## C₂N₂Nb₃Ta (space group No. 187)
rev-vdW-DF2 results
average DOS within approximately ±0.4 eV of the Fermi level: 0.386 states/eV per atom